Crystal  System  Theory  Remark  log10 of the per-bond transition state theory rate in s⁻¹ at 80 °C in 1 M etchant
oxidation of the Si-Si bond of cluster-model silicon, SiF₃-SiF₃, by H₂O₂ in water  microsolvated by 3 additional H2O, c(etchant) = 1 mol/L, oxidation in multiple steps  ωB97M-V/C-PCM//B3LYP-D4  this method missed its lab check; the change with temperature is unreliable  7.5